r2SCAN+rVV10 run on AlN(0001) (0.75 ML NH2 and 0.25 ML NH3 filling the Al top sites) + 6.0 HF adsorbed per nm², 1.00 nm² supercell (remark: from a provisional projection; the polar slab has an unscreened field) finished: mean H-N ICOHP (added H bonded to 1 N) = -8.74 eV, mean H-N bond order ICOBI (added H bonded to 1 N) = 0.84